- KNaO (potassium sodium oxide) [P3m1]: PBEsol (remark: doubtful: the cell and its end members may not have kept one structure) energy of mixing from Na2O and K2O in the P-3m1 structure -5.769 meV/atom
- Fe6BGe2 [P-62m], neutral antisite iron on the germanium sublattice (Fe_Ge), supercell of 27 atoms: TM density of states within about 0.4 eV of the Fermi level 0.653 states/eV per atom, spin polarisation near the Fermi level -32.44 %, net spin moment of the cell 41.17 μB, largest spin moment on one atom 2.505 μB
- intermetallic Ta7Ni6 [R-3m]: EAM (force field) shear modulus (Hill average) 40.76 GPa, Young's modulus (Hill average) 112.1 GPa, elastic constant C11 233.2 GPa, elastic constant C12 123.3 GPa, elastic constant C13 96.77 GPa, elastic constant C33 245.3 GPa
- Ba3RuCu2O9 [P-3m1], neutral O vacancy (next to 1 Cu and 1 Ru), 30-atom cell: r²SCAN mean outward shift of the defect site's first shell of neighbours 0.175 Å, largest shift of a host atom 0.223 Å